DFT results

RPBE//rev-vdW-DF2 gives the reaction Ru(EtCp)(dmpd)* → Ru(cyclo[C(CH2CH3)CCHCHCH])(dmpd)* + H* on Ru(10-15) precovered with 1.2 (EtCp) per nm² (1.69 nm² cell, dmpd: 2,4-dimethylpentadienyl) an activation energy from the adsorbed reactant of 1.80 eV and a TS energy vs. gas-phase reactant of 1.10 eV.
r2SCAN+rVV10//rev-vdW-DF2 gives the decomposition of N₂O* to N₂* + O* over Rh(111) in the presence of coadsorbed cyclopentadienyl (Cp) at 1.9 nm⁻² (1.57 nm² cell) (remark: the same calculation in rev-vdW-DF2 missed its lab check on clean surfaces' barriers; the slab's lower magnetic state isn't used) an activation energy from the adsorbed reactant of 0.09 eV, an Ea,rev (from separately adsorbed products) of 2.62 eV and a TS energy vs. gas-phase reactant of -0.85 eV.
RPBE//rev-vdW-DF2 gives the bond scission of adsorbed CH₃CHCH that gives CH₂CHCH* and H* on iridium (100) an activation energy from the adsorbed reactant of 0.55 eV.
RPBE//rev-vdW-DF2 predicts that the reaction SiH3N(CH3)2* → SiH2N(CH3)2* + H* on Si-terminated tetragonal MoSi2(112) precovered with 14.5 F per nm² (1.24 nm² cell) (remark: the surface itself rearranges; the layer has a lower arrangement that the search missed; the barrier may be too high, as the path starts above the reactants' lowest state; the layer rearranges into a higher form than its reference, and a lower one may exist; may include a further rebuilding of the surface; the reactant is unbound in this method, so this means little) has an activation energy from the adsorbed reactant of 1.55 eV.
r2SCAN+rVV10//rev-vdW-DF2 predicts that the elementary step H₂O* → OH* + H* on C₆H₆-covered Mo(321) with 1.2 preadsorbed C₆H₆ per nm² (1.67 nm² cell) (remark: the same calculation in rev-vdW-DF2 missed its lab check on clean surfaces' barriers) has an activation energy from the adsorbed reactant of 0.42 eV and an Ea,rev (from separately adsorbed products) of 2.29 eV.
rev-vdW-DF2 predicts that the surface reaction NO* → N* + O* on the Hf/N-terminated HfN(100) surface (remark: this method missed its lab check; the path may rise further; only an estimate, as no saddle converged) has an activation energy from the adsorbed reactant of 0.27 eV.
rev-vdW-DF2 predicts that the reaction cyclo[CCCHCHCHCH]* → cyclo[CCCCHCHCH]* + H* on Si-terminated tetragonal WSi2(112) precovered with 14.5 Si per nm² (1.24 nm² cell) (remark: this method missed its lab check on clean surfaces' barriers; the surface itself rearranges; an adsorbed state may be short-lived; the barrier may be far too high, as the path may not begin at the reactant's lowest pose; the search may have missed a lower arrangement of the layer) has an activation energy from the adsorbed reactant of 2.17 eV.
optB88-vdW//rev-vdW-DF2 gives the decomposition Si(CH₃)₂(CHCH₂)* → Si(CH₃)₂* + CH₂CH* on θ-CuAl₂(101) with Al/Cu termination (remark: the same calculation in rev-vdW-DF2 missed its lab check) an activation energy from the adsorbed reactant of 0.53 eV.
rev-vdW-DF2 predicts that the reaction Si2Cl6* → 2 SiCl3* on Co/Si-terminated CoSi(100) precovered with 3.4 PF3 per nm² (1.17 nm² cell) (remark: this method missed its lab check on clean surfaces' barriers; the barrier may be far too high, as the path may not begin at the reactant's lowest pose; further bonds break past the saddle) has an activation energy from the adsorbed reactant of 1.87 eV, a TS energy vs. gas-phase reactant of 0.82 eV and a ΔΔE_TS (covered − clean, each vs. gas phase) of 2.32 eV.
optB88-vdW//rev-vdW-DF2 gives the reaction Ti(N(CH3)2)2Cl2* → Ti(N(CH3)2)2Cl* + Cl* on Si-terminated C54-TiSi2(111) precovered with 7.3 CH3 per nm² (1.36 nm² cell) (remark: the same calculation in rev-vdW-DF2 missed its lab check on clean surfaces' barriers; the surface itself rearranges; the layer rearranges into a lower form than its reference; an adsorbed state may be short-lived; the layer has a lower arrangement that the search missed; counts from the reactant's rearranged layer; the top may be too high, as its layer is in a higher form than the reactant's; may include a further rebuilding of the surface) an activation energy from the adsorbed reactant of 1.31 eV.
RPBE//rev-vdW-DF2 gives Ti(CH₃)Cl* → Ti(CH₃)* + Cl* on Al₃Ti(110), Al-terminated, 5.7 Al(CH₃) nm⁻² precoverage (1.4 nm² cell) (remark: the layer has a lower arrangement that the search missed; the barrier may be too high, as the path starts above the reactants' lowest state; the layer rearranges into a higher form than its reference, and a lower one may exist; the search may have missed a lower arrangement of the layer) an activation energy from the adsorbed reactant of 1.16 eV and a ΔΔE_TS (covered − clean, each vs. gas phase) of 0.71 eV.
RPBE//rev-vdW-DF2 predicts that CH₃NH* splitting into CH₃* and NH* on the (110) facet of D0₂₃-ZrAl₃, Al-terminated has an activation energy from the adsorbed reactant of 2.16 eV.
RPBE//rev-vdW-DF2 predicts that ScI₃* → ScI₂* + I* on Al/Sc-terminated Al₃Sc(111) with 3.4 preadsorbed CH₃CH(CH₂)CH₃ per nm² (1.16 nm² cell) (remark: the layer rearranges into a higher form than its reference, and a lower one may exist; the barrier may be too high, as the path starts above the reactants' lowest state; the saddle has no imaginary mode on a rigid slab; the reactant is unbound in this method, so this means little) has an activation energy from the adsorbed reactant of 0.18 eV.
r2SCAN+rVV10//rev-vdW-DF2 gives the reaction Ta(CH3)3Cl2* → Ta(CH3)2Cl2* + CH3* on Al-terminated Al3Ta(110) precovered with 7.2 CH3 per nm² (1.4 nm² cell) (remark: the same calculation in rev-vdW-DF2 missed its lab check on clean surfaces' barriers; the layer has a lower arrangement that the search missed; the barrier may be too high, as the path starts above the reactants' lowest state; the layer rearranges into a higher form than its reference, and a lower one may exist; a lower path may have been missed; only an estimate, as no saddle converged; DFT didn't follow the whole path) an activation energy from the adsorbed reactant of 1.49 eV and a TS energy vs. gas-phase reactant of 1.03 eV.
optB88-vdW//rev-vdW-DF2 gives the reaction CH3NH2* → CH3NH* + H* on Al-terminated NiAl(100) (remark: the same calculation in rev-vdW-DF2 missed its lab check) an activation energy from the adsorbed reactant of 0.80 eV and a TS energy vs. gas-phase reactant of -0.69 eV.
rev-vdW-DF2 gives the reaction Al(CH₃CH(CH₂)CH₃)3* → Al(CH₃CH(CH₂)CH₃)2* + CH₃CH(CH₂)CH₃* on Al-terminated RuAl(100) (remark: this method missed its lab check) an activation energy from the adsorbed reactant of 0.71 eV.
rev-vdW-DF2 gives Ta(CH₃)₃Cl₂(a) → Ta(CH₃)₃Cl(a) + Cl(a) on Si-terminated TaSi₂(101̄2) predosed to a coverage of 13.8 H atoms/nm² (1.53 nm² cell) (remark: this method missed its lab check on clean surfaces' barriers; the surface itself rearranges) an activation energy from the adsorbed reactant of 0.98 eV and a TS energy vs. gas-phase reactant of 0.40 eV.
RPBE//rev-vdW-DF2 gives the reaction Ni(tmeda)* → Ni* + tmeda* on Si-terminated NiSi2(111) precovered with 5.2 Cl per nm² (1.15 nm² cell, tmeda: tetramethylethylenediamine) (remark: the top lies below the separated reactants or products) an activation energy from the adsorbed reactant of 0.34 eV, an Ea,rev (from separately adsorbed products) of -0.19 eV and a ΔΔE_TS (covered − clean, each vs. gas phase) of -0.28 eV.
rev-vdW-DF2 gives the reaction Ni(CH2CHCH2)(Cp)* → Ni(CH2CHCH)(Cp)* + H* on Ni/Si-terminated NiSi(111) precovered with 5.2 Cl per nm² (1.16 nm² cell) (remark: this method missed its lab check on clean surfaces' barriers; the layer rearranges into a higher form than its reference, and a lower one may exist; the search may have missed a lower arrangement of the layer; the barrier may be too low, as DFT didn't follow the whole path) an activation energy from the adsorbed reactant of 0.67 eV.
RPBE//rev-vdW-DF2 gives the reaction Al(hfac)Cl* → Al(hfac)* + Cl* on Al/Cu-terminated η2-CuAl(001) (axes b < c < a) (hfac: hexafluoroacetylacetonate) an activation energy from the adsorbed reactant of 0.80 eV.
optB88-vdW//rev-vdW-DF2 gives the reaction Al(C2H5)3* → Al(C2H5)2* + C2H5* on Al-terminated γ-TiAl(110) precovered with 8.8 Cl per nm² (1.37 nm² cell) (remark: the same calculation in rev-vdW-DF2 missed its lab check on clean surfaces' barriers; the surface itself rearranges; the layer rearranges into a lower form than its reference; an adsorbed state may be short-lived; counts from the reactant's rearranged layer; the top may be too high, as its layer is in a higher form than the reactant's; the search may have missed a lower arrangement of the layer; may include a further rebuilding of the surface; the layer is metastable) an activation energy from the adsorbed reactant of 0.41 eV.
RPBE//rev-vdW-DF2 gives the cleavage of adsorbed BH₂OC(CF₃)(CHC(CF₃)(O)) into surface-bound hexafluoroacetylacetonate and BH₂ on the (111) face of copper (hfac: hexafluoroacetylacetonate) (remark: a lower, chelated state may have been missed; the reactant is unbound in this method, so this means little) an activation energy from the adsorbed reactant of 0.82 eV.
RPBE//rev-vdW-DF2 predicts that the reaction CHCHNH* → CHCHN* + H* on Al-terminated Ni2Al3(10-11) has an activation energy from the adsorbed reactant of 1.90 eV.
rev-vdW-DF2 gives the reaction SiH2Cl2* → SiHCl2* + H* on Si-terminated CoSi2(111) precovered with 3.6 CO per nm² (1.12 nm² cell) (remark: this method missed its lab check on clean surfaces' barriers) an activation energy from the adsorbed reactant of 0.81 eV, an Ea,rev (from separately adsorbed products) of 1.25 eV and a TS energy vs. gas-phase reactant of 0.36 eV.